Simulation summary

Compound & Symmetry & System & Theory & Remark & Result \\
\hline
NaLi$_2$BP$_2$O$_8$ & P$\bar{1}$, no. 2 & - & r²SCAN & - & frequency of the strongest IR mode 1029 cm^-1; intensity of the strongest infrared line 1997 km/mol; summed IR intensity ΣI_IR 9420 km/mol; highest polar LO phonon frequency 1286 cm^-1 \\
γ-GeSe & P63mc & - & r2SCAN + SOC & The undoped crystal's own electrons and holes change the coefficient by 10 μV/K or more up to 10¹⁹ per cm³ at 300 K, up to 10²⁰ at 600 K and up to 10²⁰ at 900 K, and the second set's often at heavier doping and lower temperature too. Those values, of which some even have their sign reversed, hang on the gap, and on giving electrons and holes the same relaxation time. r2SCAN usually makes a gap too narrow. HSE06 gives these bands a gap of 0.21 eV & intrinsic electrical conductivity divided by the relaxation time at 300 K 0.58 ×10¹⁸ per Ω m s; intrinsic electrical conductivity divided by the relaxation time at 600 K 3.3 ×10¹⁸ per Ω m s; intrinsic electrical conductivity divided by the relaxation time at 900 K 7.4 ×10¹⁸ per Ω m s \\
La$_4$N$_2$S$_3$ & C2/m, no. 12 & at 600 K & r2SCAN+rVV10 & - & median mean free path Λ of thermal energy carriers 22 nm; median group speed of heat-conducting phonon modes 2.3 km/s; median τ$_{ph}$ (heat carriers) 8.9 ps \\
V$_6$O$_7$F$_5$ & P1, no. 1 & - & r2SCAN+U and HSE06 & - & static dielectric constant ε$_0$ 16.1 \\